Simulation summary

compound & symmetry & case & functional & remark & result \\
\hline
Ge$_{2}$Sn$_{3}$SiN$_{8}$ & Pm, no. 6 & -1.5% biaxial strain in the (100) plane & DFT (PBE) & - & elastic strain energy 4.847 meV/atom; mean in-plane stress (negative in compression) -3.467 GPa \\
Ta$_{3}$NbS$_{8}$ & - & two-dimensional crystal, +3% biaxial strain in its plane & PET-MAD-S 1.6 (machine-learned potential) & - & elastic strain energy 21.88 meV/atom; avg. in-plane σ$_{2D}$ (tension > 0) 3.506 N/m \\
Y$_{2}$MnCoO$_{6}$ & P-6m2, no. 187 & +2% biaxial strain in the (11-20) plane & SevenNet-l3i5 (machine-learned potential) & not the ground state & elastic strain energy 2.844 meV/atom; mean in-plane stress (negative in compression) 3.189 GPa \\
rutile HfO$_{2}$ & - & +2% biaxial strain in the (001) plane, other dimensions held & PET-MAD-S 1.6+D3(BJ) (machine-learned potential) & - & elastic strain energy 14.21 meV/atom; mean in-plane stress (negative in compression) 8.678 GPa \\
wurtzite ZnO & - & +3.6% shear strain between [0001] and [11-20] & DFT (PBEsol) & - & elastic strain energy 1.704 meV/atom; τ 1.285 GPa \\
Co$_{2}$PtNiSi$_{4}$ & Pm, no. 6 & +2.25% shear strain between [100] and [010] & MACE-MPA-0 (machine-learned potential) & - & elastic strain energy 2.176 meV/atom; τ 2.440 GPa \\
GeZrO$_{4}$ & Cmmm, no. 65 & +2% uniaxial strain along [010] & DFT (PBEsol) & - & elastic strain energy 5.729 meV/atom; σ (uniaxial, tension positive) 8.493 GPa \\
WMoS2Se2 & P3m1 & +2.4% shear strain between [11-20] and [0001] & SevenNet-l3i5+D3(BJ) (machine-learned potential) & - & elastic strain energy 0.291 meV/atom; τ 0.199 GPa \\